Task: estimate the rev-vdW-DF2//r2SCAN+rVV10 result for the reaction SiMe2(nOct)(NMe2) → SiMe2(nOct)* + NMe2* (SiMe2(nOct)(NMe2) = (dimethylamino)dimethyl(octyl)silane) on clean TiN(100) surface (lateral cell area: 1.78 nm²) (remark: r2SCAN+rVV10 missed its lab check on barriers; crowded by its periodic images).
Answer: energy barrier with respect to the adsorbed state 1.51 eV

Q: What does r2SCAN+rVV10 give for the reaction O-H* + Ru(EtCp)2 → O-Ru(EtCp)* + EtCpH (Ru(EtCp)2 = bis(ethylcyclopentadienyl)ruthenium) at a full inhibitor layer of (dimethylamino)trimethylsilane (bound by SiMe3(NMe2) + H* → SiC3H9* + C2H7N; 3.1 per nm²) on monoclinic HfO<sub>2</sub>(-111) hydroxylated to 2.3 OH/nm² at terminal sites and 2.3 OH/nm² at bridging sites (lateral cell area: 1.31 nm²) (remark: not checked against measurements; crowded by its periodic images; from a constrained structure, not a true saddle)?
A: The energy barrier with respect to the adsorbed state is 6.22 eV.